| formula | symmetry | case | functional | remark | result | experimental value |
|---|---|---|---|---|---|---|
| Mg2Zn3O5 | R3m | neutral Zn vacancy (site 2 of 3), 30-atom cell | DFT (PBE) | doubtful: the moment doesn't fit the electron count, so bands are partly filled on this k-mesh | computed maximum gap around the Fermi energy 1.435 eV; computed energy gap between occupied and unoccupied states 0.000 eV | Zn0.6Mg0.4O (alloy, wurtzite, P63mc): optical gap 4.35 eV (film, 298 K, approximate, excitonic absorption edge, barrier layers, optical transmittance) |
| Pd | Fm-3m, no. 225 | (1 1 0) surface plane, 7.0 Å film | DFT (PBE) | - | work function φ 4.77 eV | work function 5.07 eV (single crystal, (110) face, recommended from several methods) |
| stranskiite (Zn₂CuAs₂O₈) | - | - | PBEsol+U | - | highest spin magnetic moment among all atomic sites 0.677 Bohr magnetons | - |
| MgZnO2 | P3m1 | (11-20) surface, 8.2 Å film | DFT (PBEsol) | - | mean distance to the closest neighbouring atom 1.924 Å; geometric slab thickness excluding atomic radii 6.547 Å; smallest interatomic separation 1.867 Å | - |
| ordered NaCl₀.₆I₀.₄ | C2/m, no. 12 | - | DFT (PBEsol) | doubtful: it includes the strain energy of another functional's geometry | formation enthalpy -1.63 eV/atom | - |
| Al2CO | R3m | - | DFT (PBE) | doubtful: it includes the strain energy of another functional's geometry | formation enthalpy -1.07 eV/atom | - |
| Pt₃SSe₃Te₂ | P3m1, no. 156 | neutral v_Pt center (next to 6 Se), 36-atom cell | PBE+D3(BJ) | - | density of states within about 0.4 eV of the Fermi energy 0.380 states/eV per atom | - |
| In2AsSb | P-4m2 | - | DFT (r2SCAN) | - | computed energy gap between occupied and unoccupied states 0.000 eV | - |
| SnSi₂Ge₃ | I-4m2, no. 119 | (1 0 0) surface plane, 8.1 Å film, hydrogen-capped | DFT (PBEsol) | - | ionization energy 4.35 eV | - |
| ordered In₀.₅AlGa₀.₅O₃ | Cm, no. 8 | - | DFT (PBE) | doubtful: it includes the strain energy of another functional's geometry | formation enthalpy -2.27 eV/atom | - |
| ordered Cd₀.₅Zn₀.₅S₀.₅Se₀.₅ | P3m1, no. 156 | neutral Se_S center, 36-atom cell, from the pure elements | PBE+D3(BJ) | doubtful: it includes the strain energy of another functional's geometry | ΔEf 0.21 eV | - |
| GaAl5P6 | C222 | neutral Al-on-P antisite (next to 3 Al and 1 Ga), 24-atom cell, from the pure elements | DFT (PBE) | - | ΔEf 3.69 eV | - |
| ordered Ga₀.₄Al₀.₆P₀.₂Sb₀.₈ | R3m, no. 160 | (11-20) surface plane, 6.4 Å film | DFT (PBEsol) | - | ionization energy 4.93 eV | - |
| D019 GaFe₃ | - | (0001) surface plane, 6.2 Å film | PW91 | - | density of states within about 0.2 eV of the Fermi energy 0.974 states/eV per atom; spin polarisation of the electronic states near the Fermi level -57.60 %; highest spin magnetic moment among all atomic sites 2.490 Bohr magnetons | - |
| MnP | Pnma | (100) surface, 5.2 Å film | DFT (PBEsol) | - | mean distance to the closest neighbouring atom 2.279 Å; geometric slab thickness excluding atomic radii 4.464 Å; smallest interatomic separation 2.266 Å | - |
| TaAs₂ | C2/m, no. 12 | (1 0 0) surface plane, 12.3 Å film | DFT (PBE) | - | surface formation energy 1.48 J/m2 | - |
| ordered BiSbSe₀.₅TeS₁.₅ | - | Si_Sb center (3-fold site) in a sheet, 25% Si | DFT (PBE) | - | computed energy gap between occupied and unoccupied states 0.084 eV | - |
| LiP₅ | Pna2₁, no. 33 | (1 0 0) surface plane, 5.3 Å film | hybrid DFT (HSE06) | - | CBM depth below vacuum 3.64 eV | - |
| Ni₂Y₂Ge | Immm, no. 71 | (1 0 0) surface plane, 6.1 Å film | DFT (PBEsol) | - | work function φ 3.53 eV | - |
| Ga₃NPAs | P3m1, no. 156 | - | DFT (PBE) | - | density of states within about 0.2 eV of the Fermi energy 0.088 states/eV per atom; VRH shear modulus G 42.31 GPa; Young's modulus E in the Hill approximation 108.2 GPa; c11 132.9 GPa; c12 58.13 GPa; c13 43.87 GPa | - |
| Ga3Al2As2Sb3 | R3m | (11-20) surface, 4.3 Å film | DFT (PBE) | - | mean distance to the closest neighbouring atom 2.535 Å; geometric slab thickness excluding atomic radii 2.934 Å; smallest interatomic separation 2.418 Å | - |
| Hf₃S₅Se | - | two-dimensional (2D) nanosheet | DFT (PBE) | - | CBM depth below vacuum 5.02 eV | - |
| Al₂Li₃ | R-3m, no. 166 | (0001) surface plane, 18.8 Å film | DFT (PBE) | - | work function φ 4.23 eV | - |
| wolframite-type MoMnO₄ | P2/c, no. 13 | - | LDA+U | not the ground state | net spin moment 0.83 Bohr magnetons per atom | - |
| GeSb₂Se₂Te₂ | R3m, no. 160 | - | rVV10 | - | average volume per atom 29.9 Å³ per atom | - |
| Si₂CGe | Pmn2₁, no. 31 | - | DFT (PBEsol) | doubtful | density of states within about 0.4 eV of the Fermi energy 0.117 states/eV per atom | - |
| Ge₅Si₉ | Cm, no. 8 | neutral v_Ge center (site 3 of 5), 42-atom cell, Si-rich | DFT (r2SCAN) | doubtful: it includes the strain energy of another functional's geometry | ΔEf 3.09 eV | - |
| CdMg3SeTeS2 | Pmm2 | - | PET-MAD-S 1.6 (machine-learned potential) | - | transverse sound velocity vt of the polycrystalline aggregate 2.257 km/s; Debye temperature ΘD from the average sound velocity 252.5 K | - |
| ordered Hf₀.₅Zr₀.₅C | P4/mmm, no. 123 | (1 1 0) surface plane, 4.7 Å film | DFT (PBE) | doubtful | density of states within about 0.2 eV of the Fermi energy 0.078 states/eV per atom | - |
| Al₄GaInP₆ | C222, no. 21 | - | PET-OMAD-S (machine-learned potential) | - | longitudinal sound speed in the polycrystalline material 6.490 km/s; transverse sound velocity vt of the polycrystalline aggregate 3.558 km/s; Debye temperature ΘD from the average sound velocity 427.2 K | - |
| ordered In₀.₂Ga₀.₈As₀.₆Sb₀.₄ | Cm, no. 8 | (0 1 0) surface plane, 4.2 Å film | DFT (PBEsol) | - | CBM depth below vacuum 3.79 eV | - |
| tetrataenite (NiFe) | - | - | rev-vdW-DF2 | doubtful: it includes the strain energy of another functional's geometry | ΔE_mix vs. Fm-3m Fe and Fm-3m Ni -90.35 meV atom⁻¹ | - |